r²SCAN+rVV10 run on Gd-doped antipolar orthorhombic Pbca ZrO2 with 6.25% Gd on the cation sites and 1.56% charge-compensating O vacancies on the O sites, clamped to the polar phase's (001) plane at -2% biaxial strain, in its own lowest orientation, one quasi-random Zr30Gd2O63 cell (remark: not checked against measurements) finished: shortest cell edge in the pseudocubic setting = 4.986 angstrom, pseudocubic lattice parameter bpc, with apc ≤ bpc ≤ cpc = 5.171 angstrom, largest pseudocubic lattice parameter = 5.287 angstrom
r²SCAN+rVV10 run on tetragonal (P42/nmc) Hf0.5Zr0.5O2 doped with 6.25 at.% Ti (cation basis), stress-free, one quasi-random Hf15Zr15Ti2O64 cell (remark: not checked against measurements) finished: shortest cell edge in the pseudocubic setting = 5.056 angstrom, pseudocubic lattice parameter bpc, with apc ≤ bpc ≤ cpc = 5.057 angstrom, largest pseudocubic lattice parameter = 5.200 angstrom
DFT-PBEsol run on polar orthorhombic HfO2 (space group Pca2₁), clamped to the polar phase's (001) plane at +3% biaxial strain, in its own lowest orientation (remark: not checked against measurements) finished: shortest cell edge in the pseudocubic setting = 4.927 angstrom, pseudocubic lattice parameter bpc, with apc ≤ bpc ≤ cpc = 5.168 angstrom, largest pseudocubic lattice parameter = 5.385 angstrom
DFT-PBEsol run on tetragonal (P42/nmc) HfO2 doped with 50 at.% Zr (cation basis), stress-free, one quasi-random Hf16Zr16O64 cell finished: shortest cell edge in the pseudocubic setting = 5.057 angstrom, pseudocubic lattice parameter bpc, with apc ≤ bpc ≤ cpc = 5.057 angstrom, largest pseudocubic lattice parameter = 5.173 angstrom